Q: What does r²SCAN+rVV10 give for the reaction O-[C3H9Si]* + HfCl4 → O-HfCl3* + [C3H9Si]Cl at a full inhibitor layer of (dimethylamino)trimethylsilane (bound by SiMe3(NMe2) + H* → SiC3H9* + C2H7N; 3.4 per nm²) on amorphous TiO2 with 4.1 OH/nm² (1.46 nm² cell) (remark: one patch of a glass that a learned potential made)?
A: The TS bond length of the reacting Si–Cl pair is 2.49 Å, the TS bond length of the reacting Hf–O pair is 2.06 Å, the TS bond length of the reacting Si–O pair is 2.11 Å and the TS bond length of the reacting Hf–Cl pair is 2.47 Å.

Q: What does r²SCAN+rVV10 give for the reaction O-[C8H11O2Si]* + MoCl5 → O-MoCl4* + [C8H11O2Si]Cl at a full inhibitor layer of trimethoxy(phenyl)silane (bound by SiPh(OMe)3 + H* → SiC8H11O2* + CH4O; 2.1 per nm²) on amorphous SiO2 with 4.1 OH per nm² (1.45 nm² cell) (remark: an unconfirmed saddle; one patch of a glass that a learned potential made; the slab has a lower form)?
A: The TS bond length of the reacting Si–Cl pair is 2.43 Å, the TS bond length of the reacting Mo–O pair is 2.04 Å, the TS bond length of the reacting Si–O pair is 2.18 Å and the TS bond length of the reacting Mo–Cl pair is 2.42 Å.